Compound	System	Method	Remark	Segregation energy from a substitutional site in bulk Ru (negative if bound) (most stable site) [eV]
Mo at the hcp Ru Σ13 (31-40)[0001] symmetric tilt boundary	solute concentration at the boundary of 1 atom/0.83 nm²	DFT-PBEsol	the same calculation in r2SCAN missed its lab check	-0.44